DFT results

ullmannite-type PdSbS (P213), (100) surface, sites: 1 by RPA, on RPBE's structures -> adsorption energy of C in the RPA 3.50 eV, adsorption energy of CH3 in the RPA 0.54 eV, adsorption energy of C less that of CH3 in the RPA 2.96 eV
MgPd6Sn (P4/mmm), (201) surface, sites: 1 by the study of adsorption in the RPA (on RPBE's orbitals and r2SCAN's structures) -> adsorption energy of C in the RPA 2.22 eV